DFT results

Calculations on the aqueous cleavage of the Si-H bond of Si(SiH3)3-H (a cluster model of silicon) by water (helped by ethylenediamine) (3 further explicit waters, etchant at 1 mol/L, associative path) with ωB97M-V/C-PCM//B3LYP-D4 (remark: this method missed its lab check) yield an activation free energy at 25 °C (largest rise from the reactants or any earlier minimum) of 91.3 kJ/mol and a log10 of the pseudo-first-order Eyring rate constant per bond in s⁻¹ at 25 °C and 1 mol/L etchant of -3.2.
With DLPNO-CCSD(T)/CBS//B3LYP-D4 plus ωB97M-V/SMD solvation, we obtain for the oxidation by aqueous H$_2$O$_2$ of the Si–Si bond in silicon modeled as a Si(SiH$_3$)$_2$(OH)–SiH$_3$ cluster (1 further explicit water, etchant at 1 mol/L, an alternative to the lowest path found, one-step oxidation) (remark: this method missed its lab check) an activation free energy at 25 °C (largest rise from the reactants or any earlier minimum) of 118.1 kJ/mol.
Calculations on the aqueous cleavage of the Si-Si bond of Si(OH)-Si across the dimer of a nine-atom cage cut from Si(100) and capped with H (a cluster model of silicon) by F⁻ (3 further explicit waters, etchant at 1 mol/L, associative path) with PBE0-D3(BJ)/SMD//B3LYP-D4 (remark: this method missed its lab check) yield an activation free energy at 25 °C (largest rise from the reactants or any earlier minimum) of 76.8 kJ/mol and a log10 of the pseudo-first-order Eyring rate constant per bond in s⁻¹ at 25 °C and 1 mol/L etchant of -0.7.
Calculations on Ge–Si bond oxidation by peracetic acid in water (GeH$_2$(SiH$_3$)–SiH$_3$ cluster model of SiGe) (3 further explicit waters, etchant at 1 mol/L, one-step oxidation) with r²SCAN-D4/SMD//B3LYP-D4 (remark: this method missed its lab check; ωB97M-V's barriers for Ge and SiGe are far above those from measured etch rates) yield an activation free energy at 25 °C (largest rise from the reactants or any earlier minimum) of 70.9 kJ/mol and a log10 of the pseudo-first-order Eyring rate constant per bond in s⁻¹ at 25 °C and 1 mol/L etchant of 0.4.
With ωB97M-V/SMD//B3LYP-D4, we obtain for hydrolytic Si–O scission aided by H$_2$SO$_4$(aq) in the Si(CH$_3$)$_3$-OSiH$_3$ cluster representing a low-k SiCOH dielectric (3 further explicit waters, etchant at 1 mol/L, its parts already together, associative path) (remark: this method missed its lab check) an activation free energy at 25 °C (largest rise from the reactants or any earlier minimum) of 87.3 kJ/mol and a base-10 logarithm of the per-bond Eyring rate in s⁻¹ at 25 °C and a pre-associated etchant concentration of 1 mol L⁻¹ of -2.5.
With PBE0-D3(BJ)/SMD//B3LYP-D4, we obtain for the aqueous cleavage of the Si-N bond of Si(NH2)3-NHSiH3 (a cluster model of silicon nitride) by acetic acid (3 further explicit waters, etchant at 1 mol/L, an alternative to the lowest path found, associative path) (remark: this method missed its lab check; ωB97M-V's Si-N barriers are far below those from measured etch rates) an activation free energy at 25 °C (largest rise from the reactants or any earlier minimum) of 97.9 kJ/mol.
Calculations on the aqueous Si(SiH$_3$)$_2$(OH)-GeH$_3$ + F⁻ reaction (Si–Ge cleavage, SiGe cluster model) (3 further explicit waters, etchant at 1 mol/L, associative path) with r²SCAN-D4/SMD//B3LYP-D4 (remark: this method missed its lab check; rough, as its top isn't a saddle; a lower path may exist; ωB97M-V's barriers for Ge and SiGe are far above those from measured etch rates) yield an activation free energy at 25 °C (largest rise from the reactants or any earlier minimum) of 62.0 kJ/mol and a log10 of the pseudo-first-order Eyring rate constant per bond in s⁻¹ at 25 °C and 1 mol/L etchant of 1.9.
Calculations on the aqueous cleavage of the Ge-O bond of Ge(OH)3-OSiH3 (a cluster model of SiGe's oxide) by two HF (3 further explicit waters, etchant at 1 mol/L, its parts already together, a second alternative to the lowest path found, associative path) with ωB97M-V/SMD//B3LYP-D4 (remark: this method missed its lab check) yield an activation free energy at 25 °C (largest rise from the reactants or any earlier minimum) of 41.5 kJ/mol.